When the (10-10) surface of BaMg2 (P63/mmc) (5.6 Å film) is calculated with AM05, the workfunction is 1.07 eV.

When hexagonal TiRh(11-20) (P-6m2) (thickness t = 10.0 Å) is calculated with WC, the workfunction is 3.97 eV.

We ran rVV10 on a (110) film of ScS (≈9 Å thick, Sc → Pb substitution at the outermost Sc sites) and found that its workfunction is 3.36 eV.

We ran DFT-LDA on ThCr2Si2-type BaRh<sub>2</sub>As<sub>2</sub>(101) (thickness t = 3.8 Å) and found that its workfunction is 4.32 eV.

When the (10-10) surface of NiAg (R-3m) (4.7 Å film) is calculated with DFT (PBEsol), the workfunction is 4.84 eV.

When trigonal PdNiSeTe(11-20) (P3m1) (thickness t = 7.9 Å) is calculated with DFT (PBE), the workfunction is 4.75 eV.

We ran DFT (PBE) on a (100) film of Sn (about 9 Å thick, with Al for the outermost Sn) and found that its workfunction is 4.10 eV.

When the (010) surface of Ti3CN2 (C2/c) (9.0 Å film) is calculated with DFT (PBE), the workfunction is 3.32 eV.

Experiment gives the (001) surface of Nb (Im-3m) a work function of 4.02 eV (bcc, single crystal, (001) face). We ran r2SCAN+SOC on body-centered cubic Nb(001) (thickness t = 14.7 Å) and found that its workfunction is 3.54 eV.

We ran PBE+D3(BJ) on a sheet of 1T-TiSe<sub>2</sub> (5-layer-thick film) and found that its workfunction is 5.33 eV.

We ran vdW-DF-cx on a sheet of tetragonal CuSnO<sub>2</sub> (P4mm) (1L) (remark: doubtful) and found that its workfunction is 4.66 eV.

When orthorhombic ordered Zr<sub>0.5</sub>Ti<sub>0.5</sub>Si(010) (Pmc2<sub>1</sub>) (thickness t = 15.4 Å) is calculated with BLYP, the workfunction is 3.09 eV.